| Compound | Space group | Method | Formation energy [eV per atom] |
|---|---|---|---|
| LiNi3AlO5 | C2/m | r²SCAN+U | -1.93 |
| CaPbTe₂ | P4/nmm, no. 129 | r²SCAN+rVV10 | -1.20 |
| Ga₂Ti₇O₆ | C2/m, no. 12 | DFT-r2SCAN | -2.35 |
| antiperovskite Nd3SnN | Pm-3m | DFT-r2SCAN | -1.10 |
| Ca₂FeIrO₆ double perovskite | - | r²SCAN+U | -2.16 |
| β-silicon triboride | - | DFT-r2SCAN | -0.04 |
| chalcopyrite BeSnP₂ | - | r²SCAN+rVV10 | -0.30 |
| Ba₂AgInO₄ | P4/mmm, no. 123 | DFT-r2SCAN | -2.06 |
| CsCl-type FeCo | - | OFR2 | -0.11 |
| HgZn₂Te₂S | Cmc2₁, no. 36 | r²SCAN+rVV10 | -0.48 |
| CuAs₂O₆ | C2/m, no. 12 | r²SCAN+U+rVV10 | -1.28 |
| Te₁₇Se₁₂ | P1, no. 1 | r²SCAN+rVV10 | 0.11 |
| NaTlO | C2/m, no. 12 | DFT-r2SCAN | -1.04 |
| Nb₂Te | P4/nmm, no. 129 | rev-vdW-DF2 | -0.27 |
| LaNi₂Al₅ | Immm, no. 71 | DFT-r2SCAN | -0.64 |
| CaLaFeWO₆ | P1, no. 1 | r²SCAN+U | -2.76 |
| BaMn₂O₄ | Pbcn, no. 60 | r²SCAN+U | -2.39 |
| cubic perovskite AgMgF3 | Pm-3m | DFT-r2SCAN | -2.76 |
| TiSe₃ (titanium triselenide) | P2₁/m, no. 11 | optB86b-vdW | -0.86 |
| Li₄Sn₃V₅O₁₆ | P1, no. 1 | r²SCAN+U+rVV10 | -2.27 |
| Cs₃SiF₇ | P4/mbm, no. 127 | DFT-r2SCAN | -3.33 |
| SrCu₂O₂ | I4₁/amd, no. 141 | DFT-r2SCAN | -1.52 |
| Ba5Y3S8 | R-3m | DFT-r2SCAN | -2.31 |
| RuIr₃O₈ | Immm, no. 71 | DFT-r2SCAN | -1.02 |